Simulation summary

crystal; space group; system; method; result
CaMo0.25Se0.75O4; I41/a; random alloy; r2SCAN; "mean nearest neighbour distances (Mo–O) 1.77 Å; mean nearest neighbour distances (Se–O) 1.65 Å"
RhIn1−xMnx (x = 0.25); Pm-3m, No. 221; random solid solution; r2SCAN; "mean nearest neighbour distances (Rh–In) 2.75 Å; mean nearest neighbour distances (Rh–Mn) 2.73 Å"